Simulation summary

With optB88-vdW, we obtain for tetragonal Co2WNbTi2 (I4/mmm) an electronic density of states near the Fermi level (within about 0.4 eV) of 1.019 states/eV per atom.

Calculations on the (0001) surface of Ru3Ir (P63/mmc) (8.6 Å film) with r2SCAN+rVV10 yield an electronic density of states near the Fermi level (within about 0.2 eV) of 1.066 states/eV per atom.

Calculations on rhombohedral Al2Cu3Co2 (R3m) with r²SCAN yield an electronic density of states near the Fermi level (within about 0.2 eV) of 0.499 states/eV per atom, a DOS spin polarization near EF of -37.82 % and a maximum local spin moment of 1.999 Bohr magnetons.

With TASK, we obtain for the (010) surface of Te (P212121) (17.0 Å film) a CBM depth below vacuum of 4.02 eV. Experimentally, Te (hexagonal, P3121) has an electron affinity of 4.44 eV.

With MN15-L, we obtain for orthorhombic MoCrC (Ima2) an electronic density of states near the Fermi level (within about 0.4 eV) of 0.718 states/eV per atom.

Calculations on orthorhombic Ni5Fe (Cmmm) with r²SCAN (remark: doubtful: it includes the strain energy of another functional's geometry) yield a formation energy per atom of -0.08 eV atom⁻¹.

With r²SCAN, we obtain for rhombohedral CrMo3Hf2 (R-3m) an electronic density of states near the Fermi level (within about 0.4 eV) of 0.578 states/eV per atom.

Calculations on tetragonal AuK2Br5 (I4mm) with B3PW91 yield a computed bandgap of 1.84 eV.

Calculations on a Cu atom occupying a Mg lattice site (next to 2 S and 2 Te) in triclinic Zn3Mg3S2Te4 (P1) (1 in 9) with HSE yield a substitution energy of 2.60 eV.

With r2SCAN+SOC, we obtain for Ge substituting for W in hP12-WB2 (P63/mmc) (1 in 16) an electronic density of states near the Fermi level (within about 0.4 eV) of 0.294 states/eV per atom.

Calculations on the (11-20) surface of CuZnTe2 (P3m1) (4.1 Å film) with r2SCAN+rVV10 (remark: doubtful: it includes the strain energy of another functional's geometry) yield a surface formation energy of 0.45 J/m2.

With PET-OMAD-S (machine-learned potential), we obtain for monoclinic RuMoTa4C2N4 (Cm) a polycrystalline shear modulus in the Voigt-Reuss-Hill approximation of 77.28 GPa, a modulus of elasticity (Hill average) of 210.2 GPa, a largest normal-mode wavenumber at the simulation cell's Brillouin-zone center of 714.6 cm⁻¹, an excess enthalpy over a mechanical mixture of Pm Ta2MoCN2 and Pm Ta2RuCN2 of -1.075 meV per atom, a Poisson's ratio from the Hill-averaged bulk and shear moduli of 0.360 and a polycrystalline P-wave velocity of 5.391 km s⁻¹.

With SevenNet-l3i5 (machine-learned potential), we obtain for tetragonal Zn4Au5Hf (P4/mmm) a formation energy per atom of -0.31 eV atom⁻¹.

Calculations on tetragonal cadmium diarsenide (I4122) with HSE yield a computed maximum bandgap in the neighbourhood of the Fermi energy of 0.927 eV and a computed HOMO-LUMO energy gap ΔEHL of 0.927 eV. In the lab, it shows a band gap of 1.0 eV (approximate value, crystalline).

Calculations on the (10-10) surface of MgHfSn2 (R-3m) (8.6 Å film) with HSE12 yield a vacuum work function of 3.79 eV.

With DFT-LDA, we obtain for I substituting for Se (site 2 of 2) in Ag2CdSnSSe3 (Cm) (1 in 12) a computed HOMO-LUMO energy gap ΔEHL of 0.000 eV.